Computed values

At the r²SCAN level, CsKAl2Pb2 (P4mm) (remark: doubtful: the k-mesh, or the interpolation on it, may be too coarse) shows a density of states within about 0.2 eV of the Fermi level of 0.156 states/eV per atom. At the GGA-PBEsol level, Ti3Ru (P4/mmm) shows a density of states within about 0.2 eV of the Fermi level of 1.247 states/eV per atom, a mean Fermi velocity of 2.828 10⁵ m/s and an energy relative to the Immm structure of 44.82 meV/atom. At the vdW-DF-C09 level, Sc5IrIn4 (P4/mmm) (under biaxial strain of +0.5% in the (001) plane) shows a density of states within about 0.2 eV of the Fermi level of 0.793 states/eV per atom. According to r2SCAN+SOC, ordered MnSn0.5Ge0.5 (I4mm) has a density of states within about 0.2 eV of the Fermi level of 0.607 states/eV per atom and a mean Fermi velocity of 1.269 10⁵ m/s. At the r²SCAN level, Mn4VFeTi2N2 (I4/mmm) (remark: doubtful) shows a density of states within about 0.2 eV of the Fermi level of 0.587 states/eV per atom, a spin polarisation near the Fermi level of -4.14 % and a largest spin moment on one atom of 2.782 μB. According to DFT-LDA, Hf2SnS4Te2 (P3m1) has a density of states within about 0.2 eV of the Fermi level of 0.254 states/eV per atom. At the r2SCAN+SOC level, SrCaPd2Sn4Si2 (C2) shows a density of states within about 0.2 eV of the Fermi level of 0.333 states/eV per atom. According to optB88-vdW, NiCuAl4 (P3m1) (under biaxial strain of -1% in the (10-10) plane) has a density of states within about 0.2 eV of the Fermi level of 0.338 states/eV per atom.